First-principles data

Formula  Symmetry  Functional  Fully quasiharmonic direction-averaged coefficient of linear thermal expansion at room temperature (r²SCAN+U) [ppm/°C]  Proportion of the positive part of the thermal expansion coefficient α at room temperature cancelled by phonons with Grüneisen parameter γ < 0, from r2SCAN with a Hubbard U correction [%]
LiNiO₄P  Pnma  r²SCAN+U  14.3  0.00
YMoO₃ (yttrium molybdenum oxide)  Pnma  r²SCAN+U  7.2  0.00